formula  symmetry  case  functional  electron effective mass [m_e]
ordered Ga₀.₅Al₀.₅N  #156  (112̄0) plane strained biaxially by +1%  PBEsol+D3  0.22